Calculated properties

compound	symmetry	theory	result
β-gold monoselenide	-	r²SCAN	nearest-neighbour spacing d(Se–Se) 2.45 Å; Au–Se nearest-neighbor distance 2.46 Å
CsRhPuS3	P21/m	r2SCAN+rVV10	Rh–S nearest-neighbor distance 2.31 Å; Pu–S nearest-neighbor distance 2.70 Å; Cs–S nearest-neighbor distance 3.50 Å
MoNiB2	P21/m	r²SCAN	nearest-neighbour spacing d(B–B) 1.73 Å; Ni–B nearest-neighbor distance 1.97 Å; Mo–B nearest-neighbor distance 2.41 Å
KPt3O6	Cmmm	r²SCAN	Pt–O nearest-neighbor distance 1.96 Å; K–O nearest-neighbor distance 2.51 Å
Sc2NiGa5	I4/mmm	r²SCAN	nearest-neighbour spacing d(Ga–Ga) 2.82 Å; Sc–Ga nearest-neighbor distance 2.82 Å; Sc–Ni nearest-neighbor distance 2.82 Å
Yb2MnSe4	Fd-3m	r2SCAN+rVV10	Mn–Se nearest-neighbor distance 2.52 Å; Yb–Se nearest-neighbor distance 2.82 Å
KLi2SiF8	P-1	r²SCAN	Si–F nearest-neighbor distance 1.69 Å; Li–F nearest-neighbor distance 1.90 Å; K–F nearest-neighbor distance 2.66 Å
zinc sulfide	R3m	r²SCAN	Zn–S nearest-neighbor distance 2.33 Å
AuGeSe	Pca21	r²SCAN	Ge–Se nearest-neighbor distance 2.47 Å; Au–Ge nearest-neighbor distance 2.57 Å
Y2Ru5GeSi2	P4/mbm	r²SCAN	Ru–Si nearest-neighbor distance 2.38 Å; Ru–Ge nearest-neighbor distance 2.67 Å; Y–Si nearest-neighbor distance 2.80 Å
Ba3NpNb2O9	P-3m1	r²SCAN	Nb–O nearest-neighbor distance 2.04 Å; Np–O nearest-neighbor distance 2.22 Å; Ba–O nearest-neighbor distance 2.94 Å
YVO4	P4/nbm	r²SCAN	V–O nearest-neighbor distance 1.73 Å; Y–O nearest-neighbor distance 2.37 Å